DFT results

Q: What does r²SCAN+D3(BJ) give for trigonal Zr₃SSe₅ (#156) (1 GPa)?
A: The lattice constant a is 3.749 Å, the lattice constant c is 17.99 Å, the density is 5.313 g/cm³, the mean distance to the nearest neighbour is 2.654 Å, the shortest distance from Zr to its first shell of neighbours is 2.562 Å and the longest distance from Zr to its first shell of neighbours is 2.693 Å.

Task: estimate the SevenNet-0 (machine-learned potential) result for hexagonal CuGeNS (#186).
Answer: lowest optical phonon at the zone centre (negative if imaginary) -116.4 cm⁻¹